(11-20) Ti4SbN2S surface (P-6m2, hexagonal), d_slab = 6.4 Å by BLYP → work function φ 3.25 eV
(100) Zr2WGe2 surface (P4/mbm, tetragonal), d_slab = 13.6 Å by r2SCAN+SOC → work function φ 3.96 eV
(100) Ti6CoCu surface (I4/mmm, tetragonal), d_slab = 10.5 Å by LDA → work function φ 3.55 eV
(100) ScPd4Au3 surface (I4/mmm, tetragonal), d_slab = 6.1 Å by r2SCAN → work function φ 4.74 eV
(100) Mn2Ga5 surface (P4/mbm, tetragonal), d_slab = 8.7 Å by PBEsol → work function φ 4.23 eV
(100) HfTaC2 surface (P4/nmm, tetragonal), d_slab = 8.0 Å by HSE12s → work function φ 3.63 eV
(010) Pt5NiGe4 surface (Amm2, orthorhombic), d_slab = 6.9 Å by HSE06 → work function φ 4.88 eV
(11-20) BaIrGa2 surface (R-3m, rhombohedral), d_slab = 4.3 Å by HSE06 → work function φ 2.59 eV
(100) LaRu2SiAs surface (I4mm, tetragonal), d_slab = 10.5 Å by r2SCAN → work function φ 4.04 eV
Ca3Mg4Y2 (P-3m1), (11-20) surface, 11.0 Å film by HISS → work function φ 3.31 eV
(101) Ir2AuSi2 surface (I4/mmm, tetragonal), d_slab = 10.4 Å by PBEsol → work function φ 4.67 eV
(11-20) CoCu6Al surface (R-3m, rhombohedral), d_slab = 6.0 Å by PBEsol → work function φ 4.84 eV
K2PdTe2 (Immm), (100) surface, 10.0 Å film by TASK (remark: doubtful) → work function φ 2.98 eV
(110) AuCu4 surface (I4/mmm, tetragonal), d_slab = 5.8 Å by PBEsol → work function φ 4.94 eV
(11-20) HfNb2VN4 surface (P3m1, trigonal), d_slab = 4.4 Å by PBEsol → work function φ 3.92 eV
La2SeSTe4 (Amm2, orthorhombic), two-dimensional crystal, 2-layer slab by MS0 (remark: doubtful: the differences between the cells may be largely numerical noise or rounding) → work function φ 4.93 eV